Crystal  Space group  Case  Method  Energy relative to the unstrained cell [meV/atom]  Mean in-plane stress, positive in tension [GPa]
GaAlN2  R3m  +2% biaxial strain in the (10-10) plane, other dimensions held  DFT (r2SCAN)  13.23  9.323